DFT results

r2SCAN+rVV10 run on tin(IV) sulfide (P63/mmc) finished: relative total energy (P63mc phase taken as zero) = 313.6 meV/atom
r2SCAN run on zinc-blende molybdenum mononitride (remark: doubtful: it includes the strain energy of another functional's geometry) finished: relative total energy (P63mc phase taken as zero) = 374.9 meV/atom
PBE run on silicon carbide (P3m1) finished: relative total energy (P63mc phase taken as zero) = 0.98 meV/atom
PBE run on rock-salt zinc(II) sulfide finished: relative total energy (P63mc phase taken as zero) = 317.1 meV/atom
PBEsol run on wurtzite magnesium sulphide (P63mc), initially wurtzite finished: relative total energy (P63mc phase taken as zero) = -7.30 meV/atom